Computed values

Cu2WSe4 in I-42m by r2SCAN → refractive index for light polarized perpendicular to the c axis 2.819, refractive index for light polarized along the c axis 2.446
CuAlTeSe in Cc, holes by r2SCAN with spin–orbit coupling → maximum PF/τ at 300 K with a Seebeck coefficient of at least 100 μV/K in magnitude 6.0 ×10¹⁰ W/(m K² s)